1. IrCr2SbO8 (Cmmm): MACE-MPA-0 (machine-learned potential) lowest optical phonon at the zone centre (negative if imaginary) 108.2 cm⁻¹
2. Sn4BiAs2 (#1): PET-OMat-S (machine-learned potential) lowest optical phonon at the zone centre (negative if imaginary) 14.19 cm⁻¹